Task: estimate the HSE06 result for KRbO (F-43m).
Answer: calculated band gap 2.82 eV

Task: estimate the MS1 result for Zr6AuAg (Pm-3).
Answer: energy of formation -0.27 eV/atom